DFT results

## intermetallic MgAu$_{5}$Al$_{2}$ (Cmmm)
LAK results
remark: doubtful: it includes the strain energy of another functional's geometry
heat of formation: -0.20 eV/atom

## Ag5Cu (P-3m1)
optPBE-vdW results
remark: doubtful: it includes the strain energy of another functional's geometry
heat of formation: 0.05 eV/atom